{"formula": "amorphous In-Ga-Zn oxide (In:Ga:Zn = 1:1:4)", "case": "O atom (bonded to 1 Ga and 2 Zn at 1.81 to 2.03 Å), defect-free, quenched sample 1", "xc": "LAK on r²SCAN geometries", "remark": "such values missed their lab check; a learned potential made the glass", "electric quadrupole coupling constant C_Q of the O-17 nucleus [MHz]": 3.51}
{"formula": "amorphous indium gallium oxide with an atomic In:Ga ratio of 1:1", "case": "O atom (bonded to 3 Ga; 2.72 Å from the defect) at an O vacancy holding two H (charge 0; as two H on metals; the missing O was bonded to 1 In and 2 Ga; nearest metals Ga at 1.9 Å, Ga at 2.0 Å, In at 2.2 Å, In at 3.2 Å and Ga at 3.2 Å)", "xc": "LAK on r²SCAN geometries", "remark": "such values missed their lab check; a learned potential made the glass", "electric quadrupole coupling constant C_Q of the O-17 nucleus [MHz]": 3.86}
{"formula": "amorphous In-Ga-Zn oxide (In:Ga:Zn = 3:1:2)", "case": "O atom (bonded to 2 In, 1 Ga and 1 Zn; 2.27 Å from the defect) at interstitial H (charge +1; as a hydroxyl; nearest metals Zn at 2.5 Å, Ga at 2.5 Å, In at 2.6 Å, In at 2.8 Å and In at 2.9 Å)", "xc": "LAK on r²SCAN geometries", "remark": "such values missed their lab check; a learned potential made the glass", "electric quadrupole coupling constant C_Q of the O-17 nucleus [MHz]": 4.05}
{"formula": "low-density amorphous InGaZnO₄ (4.75 g/cm³)", "case": "O atom (bonded to 3 In at 2.02 to 2.13 Å), pristine structure from quench run 2", "xc": "HSE06 on r²SCAN geometries", "remark": "such values missed their lab check; a learned potential made the glass", "electric quadrupole coupling constant C_Q of the O-17 nucleus [MHz]": 6.26}
{"formula": "amorphous form of In₂O₃", "case": "O atom (bonded to 3 In; 3.77 Å from the defect) at interstitial H (charge -1; as H on metal; nearest metals In at 1.8 Å, In at 2.3 Å, In at 2.5 Å, In at 2.5 Å and In at 3.2 Å)", "xc": "HSE06 on r²SCAN geometries", "remark": "such values missed their lab check; a learned potential made the glass; usually not the lowest form at this charge", "electric quadrupole coupling constant C_Q of the O-17 nucleus [MHz]": 5.65}
{"formula": "amorphous mixed oxide of indium, gallium and zinc in the atomic proportions 1:3:6", "case": "O atom (bonded to 1 In and 2 Zn; to 1 In and 3 Zn without the defect; 3.45 Å from the defect) at interstitial H (charge -1; as H on metal; nearest metals Zn at 1.7 Å, In at 1.8 Å, In at 2.7 Å, Zn at 3.3 Å and In at 3.4 Å)", "xc": "LAK on r²SCAN geometries", "remark": "such values missed their lab check; a learned potential made the glass; usually not the lowest form at this charge", "electric quadrupole coupling constant C_Q of the O-17 nucleus [MHz]": 4.28}
{"formula": "amorphous mixed oxide of indium, gallium and zinc in the atomic proportions 1:3:2", "case": "O atom (bonded to 1 In, 2 Ga and 1 Zn; 3.75 Å from the defect) at an O vacancy holding one H (charge -1; as H on metal; the missing O was bonded to 2 In, 1 Ga and 1 Zn; nearest metals In at 2.0 Å, In at 2.2 Å, Ga at 2.2 Å, Zn at 2.3 Å and Ga at 3.5 Å)", "xc": "LAK on r²SCAN geometries", "remark": "such values missed their lab check; a learned potential made the glass; metals trap two of the electrons, and in HSE06 such forms are almost never as stable as charge +1", "electric quadrupole coupling constant C_Q of the O-17 nucleus [MHz]": -2.26}
{"formula": "amorphous In-Ga-Zn oxide (In:Ga:Zn = 2:2:1)", "case": "O atom (bonded to 3 In and 1 Zn; 2.35 Å from the defect) at interstitial H (charge -1; as a hydroxyl; nearest metals In at 2.6 Å, In at 2.6 Å, In at 2.7 Å, Ga at 2.8 Å and In at 2.8 Å)", "xc": "HSE06 on r²SCAN geometries", "remark": "such values missed their lab check; a learned potential made the glass; it may ionize in a larger cell; metals trap two of the electrons, and in HSE06 such forms are almost never as stable as charge +1", "electric quadrupole coupling constant C_Q of the O-17 nucleus [MHz]": -2.59}
{"formula": "amorphous In-Ga-Zn oxide (In:Ga:Zn = 4:2:3)", "case": "O atom (bonded to 3 In; 2.89 Å from the defect) at interstitial H (charge +1; as a hydroxyl; nearest metals Zn at 2.4 Å, In at 2.4 Å, In at 2.7 Å, In at 2.8 Å and In at 3.0 Å)", "xc": "LAK on r²SCAN geometries", "remark": "such values missed their lab check; a learned potential made the glass", "electric quadrupole coupling constant C_Q of the O-17 nucleus [MHz]": 3.58}
{"formula": "amorphous In-Zn oxide (In:Zn = 1:2)", "case": "O atom (bonded to 3 In and 1 Zn; to 2 In and 1 Zn without the defect; 2.76 Å from the defect) at an O vacancy holding one H (charge +1; as H on metal; the missing O was bonded to 2 In and 2 Zn; nearest metals Zn at 2.0 Å, Zn at 2.1 Å, In at 2.1 Å, In at 2.4 Å and Zn at 3.4 Å)", "xc": "LAK on r²SCAN geometries", "remark": "such values missed their lab check; a learned potential made the glass", "electric quadrupole coupling constant C_Q of the O-17 nucleus [MHz]": 3.28}
{"formula": "amorphous In-Ga-Zn oxide (In:Ga:Zn = 1:2:1)", "case": "O atom (neighbours Ga at 1.85 Å (which has 3 O), In at 2.10 Å (5 O), In at 2.22 Å (6 O); 2.73 Å from the defect) at an O vacancy holding one H (charge +1; as H on metal; the missing O was bonded to 1 In, 1 Ga and 1 Zn; nearest metals Ga at 1.7 Å, Zn at 1.9 Å, In at 2.9 Å, Zn at 3.5 Å and Ga at 3.5 Å)", "xc": "HSE06 on r²SCAN geometries", "remark": "such values missed their lab check; a learned potential made the glass; includes a lasting rearrangement of the glass", "electric quadrupole coupling constant C_Q of the O-17 nucleus [MHz]": 4.07, "electric field gradient asymmetry parameter": 0.57}
{"formula": "amorphous indium zinc oxide with an atomic In:Zn ratio of 1:5", "case": "O atom (bonded to 1 In and 3 Zn; 2.84 Å from the defect) at an O vacancy (charge 0; the missing O was bonded to 4 Zn; nearest metals Zn at 1.7 Å, Zn at 1.9 Å, Zn at 2.1 Å, Zn at 2.8 Å and Zn at 2.9 Å)", "xc": "LAK on r²SCAN geometries", "remark": "such values missed their lab check; a learned potential made the glass; it may ionize in a larger cell", "electric quadrupole coupling constant C_Q of the O-17 nucleus [MHz]": -1.32}
{"formula": "amorphous mixed oxide of indium, gallium and zinc in the atomic proportions 2:3:1", "case": "O atom (bonded to 1 In, 1 Ga and 1 Zn; 3.52 Å from the defect) at an O vacancy holding one H (charge +1; as H on metal; the missing O was bonded to 2 In and 1 Ga; nearest metals Ga at 1.7 Å, In at 2.1 Å, In at 3.3 Å, In at 3.5 Å and Ga at 3.6 Å)", "xc": "LAK on r²SCAN geometries", "remark": "such values missed their lab check; a learned potential made the glass", "electric quadrupole coupling constant C_Q of the O-17 nucleus [MHz]": 4.73}
{"formula": "amorphous mixed oxide of indium, gallium and zinc in the atomic proportions 5:1:6", "case": "O atom (bonded to 1 In and 3 Zn at 1.93 to 2.21 Å), pristine structure from quench run 4", "xc": "HSE06 on r²SCAN geometries", "remark": "such values missed their lab check; a learned potential made the glass", "electric quadrupole coupling constant C_Q of the O-17 nucleus [MHz]": 3.64}
{"formula": "amorphous In-Ga-Zn oxide (In:Ga:Zn = 2:1:2)", "case": "O atom (bonded to 2 Ga and 2 Zn; to 2 Ga and 1 Zn without the defect; 3.73 Å from the defect) at interstitial H (charge -1; as H on metal; nearest metals Ga at 1.7 Å, Ga at 1.8 Å, In at 2.7 Å, Zn at 3.0 Å and Ga at 3.3 Å)", "xc": "LAK on r²SCAN geometries", "remark": "such values missed their lab check; a learned potential made the glass; usually not the lowest form at this charge", "electric quadrupole coupling constant C_Q of the O-17 nucleus [MHz]": -3.36}
{"formula": "amorphous mixed oxide of indium, gallium and zinc in the atomic proportions 1:1:2", "case": "O atom (bonded to 1 In, 1 Ga and 2 Zn at 1.91 to 2.15 Å) (the higher in coupling of 2 such), pristine structure from quench run 4", "xc": "HSE06 on r²SCAN geometries", "remark": "such values missed their lab check; a learned potential made the glass", "electric quadrupole coupling constant C_Q of the O-17 nucleus [MHz]": 2.60}
{"formula": "amorphous mixed oxide of indium, gallium and zinc in the atomic proportions 2:1:1", "case": "O atom (bonded to 1 In and 2 Ga at 1.82 to 2.19 Å), pristine structure from quench run 4", "xc": "r2SCAN", "remark": "such values missed their lab check; a learned potential made the glass", "electric quadrupole coupling constant C_Q of the O-17 nucleus [MHz]": 4.17, "electric field gradient asymmetry parameter": 0.56}
{"formula": "amorphous gallium zinc oxide with an atomic Ga:Zn ratio of 1:2", "case": "O atom (bonded to 3 Zn; to 4 Zn without the defect; 3.41 Å from the defect) at an O vacancy (charge +2; the missing O was bonded to 1 Ga and 3 Zn; nearest metals Ga at 2.1 Å, Zn at 2.2 Å, Zn at 2.4 Å, Zn at 3.1 Å and Zn at 3.1 Å)", "xc": "HSE06 on r²SCAN geometries", "remark": "such values missed their lab check; a learned potential made the glass; the sign means little, as η is near 1", "electric quadrupole coupling constant C_Q of the O-17 nucleus [MHz]": -3.81}
{"formula": "amorphous mixed oxide of indium, gallium and zinc in the atomic proportions 5:1:3", "case": "O atom (bonded to 2 In and 2 Zn; 2.77 Å from the defect) at interstitial H (charge -1; as H on metal; nearest metals In at 1.8 Å, In at 2.3 Å, In at 2.4 Å, Zn at 2.7 Å and In at 3.4 Å)", "xc": "r2SCAN", "remark": "such values missed their lab check; a learned potential made the glass; usually not the lowest form at this charge; includes a lasting rearrangement of the glass", "electric quadrupole coupling constant C_Q of the O-17 nucleus [MHz]": 3.57, "electric field gradient asymmetry parameter": 0.59}
{"formula": "amorphous gallium zinc oxide with an atomic Ga:Zn ratio of 2:1", "case": "O atom (bonded to 2 Ga and 1 Zn at 1.79 to 2.08 Å), pristine structure from quench run 1", "xc": "r2SCAN", "remark": "such values missed their lab check; a learned potential made the glass; the sign means little, as η is near 1", "electric quadrupole coupling constant C_Q of the O-17 nucleus [MHz]": -3.86, "electric field gradient asymmetry parameter": 0.97}
{"formula": "amorphous mixed oxide of indium, gallium and zinc in the atomic proportions 4:1:1", "case": "O atom (bonded to 3 In and 1 Ga; 2.63 Å from the defect) at interstitial H (charge -1; as a hydroxyl; nearest metals Zn at 2.3 Å, In at 2.5 Å, In at 2.6 Å, In at 2.6 Å and In at 2.8 Å)", "xc": "HSE06 on r²SCAN geometries", "remark": "such values missed their lab check; a learned potential made the glass; it may ionize in a larger cell; metals trap two of the electrons, and in HSE06 such forms are almost never as stable as charge +1", "electric quadrupole coupling constant C_Q of the O-17 nucleus [MHz]": 2.76}
{"formula": "amorphous In-Zn oxide (In:Zn = 1:1)", "case": "O atom (bonded to 1 In and 3 Zn; 3.36 Å from the defect) at an O vacancy (charge +2; the missing O was bonded to 3 In and 1 Zn; nearest metals Zn at 2.1 Å, In at 2.2 Å, In at 2.5 Å, In at 2.7 Å and Zn at 3.4 Å)", "xc": "HSE06 on r²SCAN geometries", "remark": "such values missed their lab check; a learned potential made the glass", "electric quadrupole coupling constant C_Q of the O-17 nucleus [MHz]": 2.95}
{"formula": "amorphous gallium zinc oxide with an atomic Ga:Zn ratio of 1:5", "case": "O atom (bonded to 1 Ga and 3 Zn; 2.84 Å from the defect) at an O vacancy (charge +2; the missing O was bonded to 1 Ga and 3 Zn; nearest metals Zn at 2.1 Å, Zn at 2.2 Å, Zn at 2.3 Å, Ga at 2.4 Å and Zn at 3.5 Å)", "xc": "r2SCAN", "remark": "such values missed their lab check; a learned potential made the glass; includes a lasting rearrangement of the glass", "electric quadrupole coupling constant C_Q of the O-17 nucleus [MHz]": -4.48, "electric field gradient asymmetry parameter": 0.62}
{"formula": "amorphous mixed oxide of indium, gallium and zinc in the atomic proportions 10:1:1", "case": "O atom (bonded to 3 In and 1 Zn; 3.12 Å from the defect) at an O vacancy (charge 0; the missing O was bonded to 3 In; nearest metals In at 2.0 Å, In at 2.1 Å, In at 2.3 Å, In at 2.9 Å and Zn at 3.2 Å)", "xc": "HSE06 on r²SCAN geometries", "remark": "such values missed their lab check; a learned potential made the glass; it may ionize in a larger cell", "electric quadrupole coupling constant C_Q of the O-17 nucleus [MHz]": -2.01}